Computed values

Calculations on Au2GeMoO6 (space group P-1) with r²SCAN yield a volume of 14.6 Å³/atom. With r²SCAN, we obtain for Al$_{5}$O$_{3}$F$_{9}$ (space group R-3c) a volume of 9.8 Å³/atom. Calculations on Cs$_{5}$BaMg$_{6}$Mn$_{6}$Bi$_{12}$ (space group Pmm2) with r²SCAN yield a volume of 34.1 Å³/atom. With r²SCAN, we obtain for TiV3N4 (space group Pm-3m) a volume of 9.1 Å³/atom. Calculations on Zr$_{3}$CO$_{4}$ (space group P2$_{1}$/m) with r2SCAN+rVV10 yield a volume of 12.0 Å³/atom. Calculations on LuCo2Sn (space group Fm-3m) with r²SCAN yield a volume of 16.1 Å³/atom. With r2SCAN+rVV10, we obtain for HfNi4As4 (space group Pm) a volume of 14.4 Å³/atom. With r²SCAN, we obtain for Zn3Be2O5 (space group Pmmm) a volume of 9.6 Å³/atom. Calculations on HfTiMn4 (space group R3m) with r²SCAN yield a volume of 14.9 Å³/atom. Calculations on Y$_{3}$RuSb$_{6}$ (space group P2$_{1}$) with r2SCAN+rVV10 yield a volume of 27.4 Å³/atom. Calculations on Co$_{8}$(AsPO$_{7}$)(P$_{2}$O$_{7}$)$_{3}$ (space group P1) with r2SCAN+U yield a volume of 11.2 Å³/atom. Calculations on CaAuGaO$_{4}$ (space group P2$_{1}$2$_{1}$2$_{1}$) with r²SCAN yield a volume of 13.3 Å³/atom. With r²SCAN, we obtain for CaCu$_{6}$O$_{8}$ (space group Fm-3m) a volume of 12.8 Å³/atom. With r²SCAN, we obtain for Zr$_{2}$CuSi (space group C2/m) a volume of 17.8 Å³/atom. Calculations on Y$_{4}$InN$_{5}$ (space group I4/mmm) with r²SCAN yield a volume of 14.3 Å³/atom. With r²SCAN, we obtain for Au$_{7}$Sn$_{2}$C (space group P-1) a volume of 18.9 Å³/atom. Calculations on MgSiN$_{2}$ (space group R-3m) with GGA-PBEsol yield a volume of 8.4 Å³/atom. With r2SCAN+rVV10, we obtain for FeSi3P5 (space group P1) a volume of 15.7 Å³/atom. Calculations on Ba$_{2}$AsN$_{3}$ (space group Cmcm) with r²SCAN yield a volume of 18.8 Å³/atom. With r²SCAN, we obtain for SrCaTiGeO$_{6}$ (space group Pc) a volume of 11.1 Å³/atom. With r²SCAN, we obtain for Zr$_{2}$WB$_{2}$ (space group P4/mbm) a volume of 13.8 Å³/atom. Calculations on FeCoRhSbAs4 (space group Cc) with r2SCAN+rVV10 yield a volume of 16.8 Å³/atom. With r²SCAN, we obtain for SrRhN$_{2}$ (space group P4/mmm) a volume of 17.6 Å³/atom. With r²SCAN, we obtain for Ba$_{2}$OsC$_{2}$ (space group Immm) a volume of 21.2 Å³/atom.